DFT results

crystal; symmetry; theory; result; observed
rhombohedral SrCdHfSnO₆; R3; a calculation of effective masses (r2SCAN on HSE06's structure, without spin-orbit coupling); "⟨m_h*⟩ 4.02 m_e; conduction-band density of states effective mass 0.35 m_e; electron effective mass in the lightest direction 0.34 m_e; electron effective mass in the heaviest direction 0.39 m_e; CB to CB+1 separation ΔE at the CBM k-point 2.91 eV; hole density-of-states effective mass 6.65 m_e"; -
monoclinic Te₂BrCl; C2/m; a calculation of effective masses (r2SCAN on HSE06+D3's structure, without spin-orbit coupling); "⟨m_h*⟩ 1.60 m_e; conduction-band density of states effective mass 0.75 m_e; electron effective mass in the lightest direction 0.17 m_e; electron effective mass in the heaviest direction 7.47 m_e; CB to CB+1 separation ΔE at the CBM k-point 0.45 eV; hole density-of-states effective mass 1.91 m_e"; -
trigonal Tl₂BaSe₂; P-3m1; r2SCAN+rVV10, averaged at 300 K; ⟨m_h*⟩ 0.46 m_e; -
α-hafnium nitride bromide; -; a calculation of effective masses (r2SCAN on HSE06+D3's structure, without spin-orbit coupling); "⟨m_h*⟩ 0.66 m_e; conduction-band density of states effective mass 1.44 m_e; electron effective mass in the lightest direction 0.32 m_e; CB to CB+1 separation ΔE at the CBM k-point 1.10 eV; hole density-of-states effective mass 1.28 m_e; hole effective mass in the lightest direction 0.37 m_e"; -
hexagonal In₂GaAlO₆; P-6m2; r2SCAN, averaged at 300 K; ⟨m_h*⟩ 4.02 m_e; -
BaCu2O2; Fmmm; a calculation of effective masses (r2SCAN on HSE06's structure, without spin-orbit coupling); "⟨m_h*⟩ 0.671 m_e; conduction-band density of states effective mass 0.399 m_e; electron effective mass in the lightest direction 0.234 m_e; electron effective mass in the heaviest direction 1.334 m_e; CB to CB+1 separation ΔE at the CBM k-point 0.34 eV; hole density-of-states effective mass 0.96 m_e"; -
Sr2AlSbO6; R3; a calculation of effective masses (r2SCAN on HSE06's structure, without spin-orbit coupling); "⟨m_h*⟩ 3.58 m_e; conduction-band density of states effective mass 0.45 m_e; electron effective mass in the lightest direction 0.40 m_e; electron effective mass in the heaviest direction 0.59 m_e; CB to CB+1 separation ΔE at the CBM k-point 3.02 eV; hole density-of-states effective mass 13.03 m_e"; -
orthorhombic magnesium orthostannate; Pbam; r2SCAN, averaged at 300 K; ⟨m_h*⟩ 1.89 m_e; -
Th2PON; Amm2; r2SCAN, averaged at 300 K; ⟨m_h*⟩ 0.56 m_e; -
monoclinic LaFe₃O₆; C2/m; r2SCAN+U, averaged at 300 K; ⟨m_h*⟩ 3.62 m_e; -
orthorhombic stannous selenide; Pmn2₁; r2SCAN, averaged at 300 K; ⟨m_h*⟩ 0.31 m_e; SnSe (orthorhombic, distorted NaCl, Pnma): hole mass = 0.15 m_e
tetragonal ZnW₂O₅Cl₄; I-4m2; r2SCAN+D4, averaged at 300 K; ⟨m_h*⟩ 3.76 m_e; -
orthorhombic GeIBr; Pmmn; r2SCAN+D4, averaged at 300 K; ⟨m_h*⟩ 0.38 m_e; -
hexagonal KNbS₂; P6₃/mmc; a calculation of effective masses (r2SCAN on HSE06's structure, without spin-orbit coupling); "⟨m_h*⟩ 0.54 m_e; conduction-band density of states effective mass 3.84 m_e; electron effective mass in the lightest direction 0.59 m_e; electron effective mass in the heaviest direction 1.21 m_e; CB to CB+1 separation ΔE at the CBM k-point 0.54 eV; hole density-of-states effective mass 0.54 m_e"; -
TlSbS2; C2/c; PBE, averaged at 300 K; ⟨m_h*⟩ 0.686 m_e; -
orthorhombic Mn₃SeS₂; Immm; r2SCAN+rVV10, averaged at 300 K; ⟨m_h*⟩ 0.40 m_e; -
rhombohedral yttrium oxide bromide; R-3m; r2SCAN, averaged at 300 K; ⟨m_h*⟩ 2.08 m_e; -
tetragonal zinc antimonate; P4₂/mnm; r2SCAN, averaged at 300 K; ⟨m_h*⟩ 1.63 m_e; -
rhombohedral TlGaO₂; R32; r2SCAN, averaged at 300 K; ⟨m_h*⟩ 1.21 m_e; -
monoclinic Na₄CuAuSb₂; C2/m; r2SCAN+rVV10, averaged at 300 K; ⟨m_h*⟩ 0.42 m_e; -
orthorhombic ScSI; Pmmn; r2SCAN+D4, averaged at 300 K; ⟨m_h*⟩ 0.50 m_e; -
cubic TiSb₁₂O₂₀; I23; r2SCAN, averaged at 300 K; ⟨m_h*⟩ 1.68 m_e; -
antiperovskite K₃OCl; -; a calculation of effective masses (r2SCAN on HSE06's structure, without spin-orbit coupling); "⟨m_h*⟩ 1.87 m_e; conduction-band density of states effective mass 0.45 m_e; electron effective mass in the lightest direction 0.45 m_e; electron effective mass in the heaviest direction 0.45 m_e; CB to CB+1 separation ΔE at the CBM k-point 1.92 eV; hole density-of-states effective mass 5.95 m_e"; -
In2Se2S; R3m; r2SCAN, averaged at 300 K; ⟨m_h*⟩ 0.91 m_e; -